PBEsol gives Cu at the Au position in CaPdAuAg (space group I4̄m2) (1-in-8 replacement) a density of states within about 0.4 eV of the Fermi level of 0.273 states/eV per atom. r2SCAN gives neutral antisite Sn on the Si sublattice in Y₃Rh₉Sn₃Si₂ (space group P6̄2m) (supercell of 34 atoms) a density of states within about 0.4 eV of the Fermi level of 0.276 states/eV per atom. LDA gives MnAl₅ (space group P6₃22) a density of states within about 0.4 eV of the Fermi level of 0.428 states/eV per atom. HSE06 gives Au at the Zn position (site 2 of 3) in Ca₂Pt₃PdZn₄ (space group P4̄m2) (1-in-16 replacement) a density of states within about 0.4 eV of the Fermi level of 0.251 states/eV per atom.